Formula; Space group; Functional; Remark; Highest phonon wavenumber at q = 0 (without LO–TO splitting) [cm^-1]
CrLiBr4; P2/m; r²SCAN+U+rVV10; without LO-TO splitting; 320